When the reaction PH2C(CH3)3(g) → PHC(CH3)3* + H* (dissociative adsorption; PHC(CH3)3 goes to the Ge rest atom and H to the Ge adatom) at an adatom and the nearest rest atom (bare Ge and bare Ge) on clean Ge(111)-2×2 with adatoms (1.66 nm² cell) is calculated with r²SCAN+rVV10, the bond distance of the new P-Ge bond in the product state is 2.34 Å and the bond distance of the new H-Ge bond in the product state is 1.55 Å.